1. CHCHO* → C$_2$H$_2$* + O* on Ru(10$\bar{1}$1): harmonic transition-state theory on r2SCAN+rVV10//rev-vdW-DF2 (remark: the same calculation in rev-vdW-DF2 missed its lab check on barriers) log10 k$_{fwd}$ (s⁻¹) at 200 °C 7.0, log10 k$_{fwd}$ (s⁻¹) at 300 °C 8.1, log10 k$_{fwd}$ (s⁻¹) at 400 °C 8.8, log10 of the reverse reaction rate per site in s⁻¹ at unit coverages and 300 °C -2.3
2. the reaction Ir(Me-amd)(CO)* → Ir(Me-amd)* + CO* on Ir(111), Me-amd: N,N'-dimethylacetamidinate: harmonic transition-state theory on rev-vdW-DF2 (remark: this method missed its lab check on barriers) log10 k$_{fwd}$ (s⁻¹) at 200 °C 8.9, log10 k$_{fwd}$ (s⁻¹) at 300 °C 9.9, log10 k$_{fwd}$ (s⁻¹) at 400 °C 10.7, log10 of the reverse reaction rate per site in s⁻¹ at unit coverages and 300 °C 7.9
3. CH$_3$CH$_2$I* → CH$_3$CHI* + H* on Rh(111): harmonic transition-state theory on r2SCAN+rVV10//rev-vdW-DF2 (remark: the same calculation in rev-vdW-DF2 missed its lab check on barriers; only an estimate, as no saddle converged; the slab's lower magnetic state isn't used; further bonds break past the saddle) log10 k$_{fwd}$ (s⁻¹) at 200 °C -1.0, log10 k$_{fwd}$ (s⁻¹) at 300 °C 1.5, log10 k$_{fwd}$ (s⁻¹) at 400 °C 3.3, log10 γ at 300 °C, γ = reaction probability per gas-surface collision -1.3
4. CH$_3$CC* → CH$_2$CC* + H* on Mo(110): harmonic transition-state theory on optB88-vdW//rev-vdW-DF2 (remark: the same calculation in rev-vdW-DF2 missed its lab check on barriers) log10 k$_{fwd}$ (s⁻¹) at 200 °C 6.0, log10 k$_{fwd}$ (s⁻¹) at 300 °C 7.2, log10 k$_{fwd}$ (s⁻¹) at 400 °C 8.0, log10 of the reverse reaction rate per site in s⁻¹ at unit coverages and 300 °C 7.9
5. reaction Ru(Me-amd)(CO)2* → Ru(Me-amd)(CO)* + CO* on Ru/Si-terminated CsCl-type RuSi(110), Me-amd: N,N'-dimethylacetamidinate: harmonic transition-state theory on rev-vdW-DF2 (remark: this method missed its lab check on barriers) log10 k$_{fwd}$ (s⁻¹) at 200 °C 6.4, log10 k$_{fwd}$ (s⁻¹) at 300 °C 7.8, log10 k$_{fwd}$ (s⁻¹) at 400 °C 8.8, log10 of the reverse reaction rate per site in s⁻¹ at unit coverages and 300 °C 6.1